Simulation summary

At the r²SCAN-D4/SMD//B3LYP-D4 level, the aqueous Ge-H bond oxidation of GeH₃-H by H₂O₂ (with NH₃) (one-step oxidation mechanism, with 3 additional explicit waters, etchant as a preformed complex at 1 M) (remark: this method missed its lab check) shows a Gibbs energy of the reactant complex relative to the separated reactants (25 °C) of 24.3 kJ/mol, a Gibbs energy of the transition state relative to the separated reactants (Ge-O forms, H-O forms, Ge-H breaks, O-O breaks and H transfer, 25 °C) of 97.8 kJ/mol and a Gibbs energy of the product complex relative to the separated reactants (25 °C) of -331.7 kJ/mol.
According to r²SCAN ΔSCF on r²SCAN+rVV10 geometries, a Br atom (bonded to Ti, and to Ti of the surface; Br-Ti 2.87 Å, Br-surface Ti 2.71 Å; one of 2 alike) of intact adsorbed TiBr4 on bare C54-TiSi2(001) (coverage 0.64 per nm²) (remark: not checked against measurements; the thin slab distorts; the surface is metastable, as it has a lower form; partly dissociated, with a bond stretched by over 18%) has a core-level Br 3d5/2 binding-energy shift (relative to Br bonded to Ti in gaseous TiBr4, after adding the adsorbate-free surface's work function) of -3.33 eV, an initial-state part of the Br 3d5/2 shift (relative to Br bonded to Ti in gaseous TiBr4, after adding the adsorbate-free surface's work function) of -1.19 eV and a final-state (screening) part of the Br 3d5/2 shift (relative to Br bonded to Ti in gaseous TiBr4, after adding the adsorbate-free surface's work function) of -2.14 eV.
At the scalar-relativistic PBE0 level, an isolated Hf⁰–Tl⁰ atom pair (collision: head-on, energy: CM frame, electronic state: lowest found) (remark: not checked against measurements) shows a distance of closest approach (at 300 eV) of 1.018 Å, a distance of closest approach (at 1000 eV) of 0.776 Å and a distance of closest approach (at 3000 eV) of 0.587 Å.
At the r²SCAN ΔSCF on r²SCAN+rVV10 geometries level, a C atom (bonded to 3 H and N, and to Rh of the surface) of intact adsorbed Ta(NMe2)5 on Rh(111) (clean surface) (at a coverage of 1.01/nm²) (remark: not checked against measurements; at best metastable, as a reacted form is lower) shows a core-level C 1s binding-energy shift (relative to C bonded to 3 H and N in gaseous Ta(NMe2)5, after adding the adsorbate-free surface's work function) of -0.32 eV.
According to r2SCAN meta-GGA, an O atom (bonded to 2 In and 1 Ga; 3.72 Å from the defect) at an O vacancy (charge +2; the missing O was bonded to 4 In; nearest metals In at 2.2 Å, In at 2.4 Å, In at 2.6 Å, Ga at 2.7 Å and In at 2.8 Å) in amorphous indium gallium zinc oxide with an atomic ratio of In:Ga:Zn = 2:3:1 (remark: not checked against measurements; a learned potential made the glass; without the cell's charged background, about 0.2 eV higher per unit of positive charge; with the core hole its sign may differ) has an initial-state O 1s binding-energy shift (relative to its element's mean in the defect-free film) of -0.14 eV and an initial-state O 1s binding-energy shift (relative to the same atom without the defect) of 0.02 eV.
At the r²SCAN on r²SCAN+rVV10 geometries level, the reaction Si-C + HCl → Si-Cl + H-C of one molecule with one Si-C bond in a-SiOC (9 at.% C, H-free, Si₄₂C₁₀O₆₄ supercell) (single typical site, bond length 1.89 Å, target Si coordination: 2 O and 2 C, leaving C coordination: 4 Si, angles to the bond at C: 84°, 103°, 112°) (remark: the same calculation in r2SCAN+rVV10 missed its lab check on reaction energies; the glass is a bond-switching model; other bonds change too) shows a reaction energy (from the free gas and the empty glass, negative if favourable) of 2.22 eV.
According to r2SCAN meta-GGA, an O atom (bonded to 3 Ga; 3.20 Å from the defect) at an O vacancy with one H 2.4 Å away (charge -1; as H on metal; the missing O was bonded to 2 Ga and 1 Zn; the metals nearest to the vacant site are Ga at 1.5 Å, Zn at 1.7 Å, Ga at 2.1 Å, Ga at 2.6 Å and Ga at 2.9 Å) in amorphous gallium zinc oxide with an atomic Ga:Zn ratio of 5:1 (remark: not checked against measurements; a learned potential made the glass; metals trap two of the electrons; without the cell's charged background, about 0.2 eV higher per unit of positive charge; with the core hole its sign may differ) has an initial-state O 1s binding-energy shift (relative to its element's mean in the defect-free film) of 0.12 eV and an initial-state O 1s binding-energy shift (relative to the same atom without the defect) of -0.01 eV.
At the DFT (PBEsol) level, Si randomly substituted for Al in cubic IrAl (Pm3̄m, No. 221) (c = 2.8/100 per lattice site, or 6% relative to Al sites only) shows a typical distance from Si to the nearest Si of 4.38 Å, a typical distance from Si to the nearest Al of 3.00 Å, a typical distance from Si to the nearest Ir of 2.53 Å, a typical distance from Al to the nearest Al of 2.97 Å, a typical distance from Al to the nearest Ir of 2.58 Å and a typical distance from Ir to the nearest Ir of 2.98 Å.
At the DFT (PBEsol) level, wz-Al₀.₆₇Sc₀.₃₃N:Mg,Si with 8.33% Mg and 8.33% Si as percentages of all cation sites (zero stress, single Al₂₄Sc₁₆Si₄Mg₄N₄₈ SQS, homogeneous polarization switching via the nonpolar h-BN-like phase) (remark: not checked against measurements) shows a switching barrier of 61.9 meV per formula unit, an energy of the reversed state relative to the start, with the dopants left in place of 4.7 meV per formula unit and a spontaneous polarization (half the charge switched along c) of 108.1 μC/cm².
At the r2SCAN meta-GGA level, P-4m2 InAlP₂ doped with 3.4×10^20 cm^-3 S on P sites (1.56% substitution) (ordered alloy, periodic array of neutral dopants, at the undoped r2SCAN lattice, site symmetry mm2) (remark: not checked against measurements) shows a mean nearest-neighbor distance of S of 2.546 Å, a shortest nearest-neighbor distance of S of 2.422 Å, a longest nearest-neighbor distance of S of 2.670 Å, a displacement of S from the lattice site of 0.02 Å and a mean nearest-neighbor distance of the replaced atom in the undoped host of 2.463 Å.
At the HSE06-D3(BJ)//r²SCAN+rVV10 level, the etch step *AlF2 + *N + HF(g) + H2O(g) → *AlF2-F + *N-H + H2O(g) (HF splitting its H-F bond over AlF2 and N, with H2O as the proton's relay) on AlN(0001), with three F for every four top Al atoms (A_cell = 1.00 nm²) (remark: not checked against measurements; the polar slab has an unscreened field) shows a co-adsorption energy of both molecules before reaction (negative if bound) of -4.10 eV.
At the transition-state theory on RPBE level, W/Cu(2 ML)/Ru(0001) (single adatom, pseudomorphic film) (remark: not checked against measurements; the adatom is metastable, as it's lower once it enters or rearranges the surface; it's partly embedded in the top layer; functionals disagree on its spin; the added element's arrangement is assumed; the prefactor is assumed, and may be tenfold off; only a scale, as the barrier is under 3 kT) shows a rate per path of hopping in the easiest direction (250 °C) of 6.1e+11 s⁻¹ and a rate per path of hopping in the easiest direction (400 °C) of 1.5e+12 s⁻¹.
At the B3LYP-D4/C-PCM level, the second transition state in the aqueous cleavage of the Hf-O bond of Hf(OH)3-OTi(OH)3 (a cluster model of doped or mixed HfO2) by HCl (3 further explicit waters, etchant at 1 mol/L, its parts already together, a path on which the metal first binds the new group; at this point: 2 H transfers) shows a Hf-O distance (bond to the leaving group) of 2.308 Å and a magnitude of the imaginary frequency of 415 cm-1.
According to r²SCAN ΔSCF on r²SCAN+rVV10 geometries, a surface O atom (bonded to H and Si, and to Al of the adsorbate; donating an H bond to N; 0.1 Å below the adsorbate-free surface's top heavy atom) beside intact adsorbed AlEt3 on (0001) face of beta-Si₃N₄ bearing 6.0 OH and 6.0 NH species per square nanometre (at a coverage of 0.67/nm²) (remark: its lab check passed, but had no case like this; the surface is metastable, as it has a lower form) has a core-level O 1s binding energy (from the vacuum level of the adsorbate-free surface, calibrated to one measured line) of 538.37 eV.
At the PBEsol ΔSCF on r²SCAN+rVV10 geometries level, a W atom (in F4W; bonded to 4 F, and to 3 Ge of the surface) of the adsorbed product of the step WF5* → WF4* + F* (earlier: WF6 dissociates at its bond to F) on clean Ge(100)-p(2×2) with buckled dimers (at a coverage of 0.78/nm²) (remark: not checked against measurements; the product may have lower forms; less sure, as electrons probably drifted into a level that the hole pulls down; less sure for a transition metal in a compound) shows a core-level W 4f7/2 binding-energy shift (relative to W bonded to 6 F in gaseous WF6) of -6.68 eV.
At the ωB97M-V/SMD//B3LYP-D4 level, the fifth transition state in the aqueous cleavage of the Si-O bond of Si(OSiH3)F2-OSiH3 (a cluster model of SiO2) by F⁻ (6 further explicit waters, etchant at 1 mol/L, associative path; at this point: Si-O breaks) shows a Si-O Wiberg bond order (bond to the leaving group) of 0.15, an intrinsic atomic orbital charge on the central Si of 1.95 e and an intrinsic atomic orbital charge on the leaving O of -0.88 e.